First-principles data

| formula | case | method | effective CN of Nb | mean bond length at Nb sites [Å] | effective CN of Zr | mean bond length at Zr sites [Å] | effective CN of Mg | mean bond length at Mg sites [Å] |
|---|---|---|---|---|---|---|---|---|
| monoclinic P21/c ZrO₂ co-doped with Mg (6.25%) and Nb (12.5%) on the cation sublattice | zero pressure, one Zr₂₆Nb₄Mg₂O₆₄ SQS | r2SCAN+rVV10 | 6.1 | 2.028 | 6.7 | 2.137 | 6.4 | 2.158 |